Calculated properties

Within r²SCAN-D4/SMD//B3LYP-D4, the conversion of H3PO4 and Ge(OH)(OGeOH) to P(O)(OH)2(OGeOH) and Ge(OH)2 in an aqueous medium (1 M in pure H2O, no dissociation, no explicit solvent waters) (remark: checked against only a few measurements) is found to have a Gibbs energy of reaction at 25 °C of -14.1 kJ/mol.

the aqueous reaction H2O2 + Sc(OH)2(OScF2(H2O))(H2O) → ScF2(OOH)(H2O) + Sc(OH)3(H2O) (undissociated molecules at 1 mol/L in pure water, no explicit solvent) was studied in ωB97M-V/SMD//B3LYP-D4 (remark: checked against only a few measurements), where its Gibbs energy of reaction at 25 °C equals 20.6 kJ/mol and its electronic energy of reaction equals 31.8 kJ/mol.

Within r²SCAN-D4/SMD//B3LYP-D4, the conversion of HCl and Al(OH)2(NH2)(H2O) to NH3 and AlCl(OH)2(H2O) in an aqueous medium (1 M in pure H2O, no dissociation, no explicit solvent waters) (remark: checked against only a few measurements) is found to have a Gibbs energy of reaction at 25 °C of -11.4 kJ/mol.

Within ωB97M-V/C-PCM//B3LYP-D4, the aqueous reaction CH3C(O)OOH + H16Ge10O2 (SMILES [OH][Ge]1([OH])[GeH]2[GeH2][GeH]3[GeH2][GeH]([GeH2]2)[GeH2][GeH]1[GeH2]3) → CH3COOH + H16Ge10O3 (SMILES [OH][Ge]1([OH])[O][GeH]2[GeH2][GeH]3[GeH2][GeH]([GeH2]2)[GeH2][GeH]1[GeH2]3) (1 M in pure H2O, no dissociation, no explicit solvent waters) (remark: checked against only a few measurements) is found to have a Gibbs energy of reaction at 25 °C of -352.0 kJ/mol.